Task: estimate the AM05 result for InAl4SbAs4 (Imm2) (+1% biaxial strain in the (001) plane).
Answer: energy relative to the unstrained cell 1.437 meV/atom and mean in-plane stress, positive in tension 0.913 GPa

Task: estimate the PET-OMat-S (machine-learned potential) result for 2H-CuYO$_2$ (uniaxial strain ∥ [0001]: -0.8%).
Answer: energy relative to the unstrained cell 0.677 meV/atom and uniaxial stress, positive in tension -1.712 GPa

Q: What does BEEF-vdW give for KB3S5 (P1) (-2.4% uniaxial strain along [010])?
A: The energy relative to the unstrained cell is 5.079 meV/atom and the uniaxial stress, positive in tension is -3.139 GPa.

Task: estimate the PET-MAD-S 1.6 (machine-learned potential) result for CuAuRb$_2$Se$_2$ (C2/m) (uniaxial strain ∥ [100]: +2%).
Answer: energy relative to the unstrained cell 1.187 meV/atom and uniaxial stress, positive in tension 0.546 GPa

Task: estimate the PBEsol result for Ag6AsPS8 (Pm) (-0.8% uniaxial strain along [100]).
Answer: energy relative to the unstrained cell 0.231 meV/atom and uniaxial stress, positive in tension -0.414 GPa

Q: What does vdW-DF-C09 give for NaCuHgSnSe4 (I-4) (+2.4% biaxial strain in the (110) plane, other dimensions held)?
A: The energy relative to the unstrained cell is 10.08 meV/atom and the mean in-plane stress, positive in tension is 2.207 GPa.

Q: What does CHGNet 0.3.0 (machine-learned potential) give for wurtzite BAs (P6$_3$mc) (-4.5% axial strain along [0001] at fixed cross-section)?
A: The energy relative to the unstrained cell is 23.17 meV/atom and the uniaxial stress, positive in tension is -11.15 GPa.

Q: What does PBEsol give for Pb$_2$Sn$_3$Si$_3$ (P3m1) (ε$_{biax}$ = +1% in the (10$\bar{1}$0) plane)?
A: The energy relative to the unstrained cell is 1.796 meV/atom.

Q: What does PBEsol give for Al$_2$InAs$_3$ (Imm2) (-3.6% biaxial strain in (001), no Poisson relaxation)?
A: The energy relative to the unstrained cell is 32.22 meV/atom and the mean in-plane stress, positive in tension is -6.292 GPa.

Task: estimate the rVV10 result for CaGe$_3$S$_4$ (Pm) (+2.4% biaxial strain in (010), no Poisson relaxation).
Answer: energy relative to the unstrained cell 7.375 meV/atom and mean in-plane stress, positive in tension 2.035 GPa

Q: What does PET-OMAD-S (machine-learned potential) give for Nb$_4$Ta$_3$ (I4/mmm) (-2.4% biaxial strain in (001), no Poisson relaxation)?
A: The energy relative to the unstrained cell is 21.85 meV/atom and the mean in-plane stress, positive in tension is -8.778 GPa.

Q: What does r²SCAN give for AgIn2PSe2 (I-4m2) (-1% biaxial strain in the (001) plane)?
A: The energy relative to the unstrained cell is 1.030 meV/atom and the mean in-plane stress, positive in tension is -0.611 GPa.

Q: What does LDA give for c-TiS$_2$ (sheared by +6.75% between the [110] and [001] axes)?
A: The energy relative to the unstrained cell is 10.97 meV/atom and the shear stress is 2.880 GPa.

Task: estimate the PBEsol result for SiO$_2$ (Ibam) (-3.6% axial strain along [100] at fixed cross-section).
Answer: energy relative to the unstrained cell 2.264 meV/atom and uniaxial stress, positive in tension -1.610 GPa

Q: What does PBEsol give for AlSb (P4$_2$/mnm) (uniaxial strain ∥ [110]: -1%)?
A: The energy relative to the unstrained cell is 0.456 meV/atom and the uniaxial stress, positive in tension is -0.449 GPa.

Task: estimate the Stillinger-Weber (force field) result for Zn$_4$CdS$_5$ (R3m) (sheared by +1.8% between the [0001] and [11$\bar{2}$0] axes).
Answer: energy relative to the unstrained cell 0.524 meV/atom and shear stress 0.447 GPa

Task: estimate the PET-OMat-S (machine-learned potential) result for Sc$_2$CuLiSe$_4$ (I$\bar{4}$2m) (sheared by +1.8% between the [100] and [001] axes).
Answer: energy relative to the unstrained cell 0.306 meV/atom and shear stress 0.218 GPa

Q: What does LDA give for ZnTe (F-43m) (+2.4% uniaxial strain along [001])?
A: The energy relative to the unstrained cell is 2.131 meV/atom and the uniaxial stress, positive in tension is 1.191 GPa.

Task: estimate the PBEsol result for Cu$_8$Ag (I4/mmm) (ε$_{biax}$ = +0.8% in the (001) plane).
Answer: energy relative to the unstrained cell 0.215 meV/atom and mean in-plane stress, positive in tension 0.755 GPa

Task: estimate the LDA result for NbCsNa$_2$O$_4$ (I$\bar{4}$2m) (ε$_{biax}$ = -3% in the (001) plane).
Answer: energy relative to the unstrained cell 10.62 meV/atom and mean in-plane stress, positive in tension -3.370 GPa

Q: What does PBEsol give for B$_3$P$_2$Sb (P3m1) (ε$_{biax}$ = -0.5% in the (0001) plane)?
A: The energy relative to the unstrained cell is 0.789 meV/atom and the mean in-plane stress, positive in tension is -1.836 GPa.

Task: estimate the MEAM (force field) result for fcc Cu (uniaxial strain ∥ [001]: +2%).
Answer: energy relative to the unstrained cell 1.088 meV/atom and uniaxial stress, positive in tension 1.517 GPa

Q: What does PET-OMAD-S+D3(BJ) (machine-learned potential) give for wurtzite ZnO (+1% axial strain along [1$\bar{1}$00] at fixed cross-section)?
A: The energy relative to the unstrained cell is 0.705 meV/atom and the uniaxial stress, positive in tension is 1.964 GPa.

Task: estimate the SevenNet-0 (machine-learned potential) result for defect chalcopyrite Ga$_2$MnS$_4$ (+3% biaxial strain in (001), no Poisson relaxation).
Answer: energy relative to the unstrained cell 9.657 meV/atom and mean in-plane stress, positive in tension 2.167 GPa

Task: estimate the PBEsol result for AlIn$_4$P$_4$As (Imm2) (+3% biaxial strain in (010), no Poisson relaxation).
Answer: energy relative to the unstrained cell 21.03 meV/atom and mean in-plane stress, positive in tension 4.242 GPa

Task: estimate the PET-MAD-S 1.6 (machine-learned potential) result for FeSi-type RuSi (-3% biaxial strain in (111), no Poisson relaxation).
Answer: energy relative to the unstrained cell 30.83 meV/atom and mean in-plane stress, positive in tension -13.44 GPa

Task: estimate the PBEsol+D4 result for LaBaNO (R3m) (ε$_{biax}$ = +1% in the (10$\bar{1}$0) plane).
Answer: energy relative to the unstrained cell 0.504 meV/atom and mean in-plane stress, positive in tension 0.976 GPa

Task: estimate the MACE-MPA-0 (machine-learned potential) result for AgF$_2$H (P6$_3$/mmc) (sheared by +1.5% between the [1$\bar{1}$00] and [0001] axes).
Answer: energy relative to the unstrained cell -0.010 meV/atom and shear stress -0.015 GPa

Q: What does r2SCAN+D3(BJ) give for MgGeP$_2$O$_8$ (C2/m) (uniaxial strain ∥ [001]: -1%)?
A: The energy relative to the unstrained cell is 0.415 meV/atom and the uniaxial stress, positive in tension is -1.307 GPa.

Task: estimate the SevenNet-l3i5 (machine-learned potential) result for γ′-AlNi$_3$ (Pm$\bar{3}$m) (ε$_{biax}$ = +1.2% in the (110) plane).
Answer: energy relative to the unstrained cell 3.328 meV/atom and mean in-plane stress, positive in tension 3.904 GPa

Task: estimate the vdW-DF3-opt1 result for AlB3N4 (P-4m2) (+3% uniaxial strain along [110], other dimensions held).
Answer: energy relative to the unstrained cell 10.57 meV/atom and uniaxial stress, positive in tension 16.33 GPa

Q: What does rVV10 give for GeSb$_2$Te$_4$ (R3m) (+3% axial strain along [11$\bar{2}$0] at fixed cross-section)?
A: The energy relative to the unstrained cell is 5.520 meV/atom and the uniaxial stress, positive in tension is 1.719 GPa.